First-principles data

GaIn5P3As3 (#8) / DFT (LDA) / ΔEf -0.23 eV per atom
Al3Cu3Ni (#160) / r²SCAN+rVV10 (remark: doubtful: it includes the strain energy of another functional's geometry) / ΔEf -0.17 eV per atom
In4As3Sb (#115) / DFT-PBEsol / ΔEf -0.16 eV per atom
AgNaO2 (#63) / DFT (r2SCAN) / ΔEf -0.79 eV per atom
TiMoGe4 (F222) / DFT (LDA) (remark: doubtful: it includes the strain energy of another functional's geometry) / ΔEf -0.34 eV per atom
CoTeO (P4/nmm) / DFT (r2SCAN) / ΔEf -0.47 eV per atom
Nb2PtS6 (#12) / r²SCAN+D3(BJ) / ΔEf -1.05 eV per atom
Pd4In3Sn3 (Pm) / hybrid DFT (HSE06) (remark: doubtful: it includes the strain energy of another functional's geometry) / ΔEf -0.55 eV per atom
AlLaTeSe (#6) / DFT-PBEsol / ΔEf -1.20 eV per atom
Rh4CoSrP2 (#71) / hybrid DFT (HSE06) (remark: doubtful: it includes the strain energy of another functional's geometry) / ΔEf -0.71 eV per atom
B7N2P3As2 (#160) / DFT-PBEsol / ΔEf -0.12 eV per atom
MgLaAu2Zn2 (C2/m) / DFT (r2SCAN) / ΔEf -0.61 eV per atom
RbK2Tl3I6 (C2/m) / hybrid DFT (HSE06) / ΔEf -1.24 eV per atom
Mg4SSe3 (#25) / DFT-PBEsol / ΔEf -1.26 eV per atom
MgZnTiO4 (Cm) / MACE-MPA-0+D3(BJ) (machine-learned potential) / ΔEf -2.58 eV per atom
In9LaCa2 (#139), I4/mmm-ordered, unlike-pair fraction 67% / r²SCAN+SOC (remark: doubtful: it includes the strain energy of another functional's geometry) / ΔEf -0.46 eV per atom
Ag3TeO3F3 (#146) / DFT-PBEsol / ΔEf -0.89 eV per atom
Ga2MnV3C2 (#164), P-3m1-ordered, unlike-pair fraction 0% / DFT-PBEsol / ΔEf -0.47 eV per atom
Al2InLaO6 (#155) / DFT (LDA) / ΔEf -3.09 eV per atom
MgCuSn2 (Cmcm) / DFT-PBEsol / ΔEf -0.07 eV per atom
Pb7Gd3 (#65) / hybrid DFT (HSE06) / ΔEf -0.43 eV per atom
C18H4F4N4Se4 (P-1) / MS1 (remark: doubtful: it includes the strain energy of another functional's geometry) / ΔEf -0.05 eV per atom
V5Ge (#65) / DFT-PBEsol / ΔEf -0.21 eV per atom
SnAuScS3 (#63) / DFT (r2SCAN) / ΔEf -1.09 eV per atom